We ran PBE on neutral antisite As on the Ga sublattice (As_Ga) in CuAu-ordered Al0.5Ga0.5As (32 atoms/cell) and found that its computed largest energy gap near the Fermi level is 0.222 eV and its computed gap between the highest occupied and lowest unoccupied levels is 0.222 eV.
We ran PBE0@PBE on the magnesium cadmium zinc oxide MgCdZnO3 (space group Cm, no. 8) (at a (11-20) biaxial strain of +1%) and found that its computed largest energy gap near the Fermi level is 3.342 eV and its computed gap between the highest occupied and lowest unoccupied levels is 3.342 eV.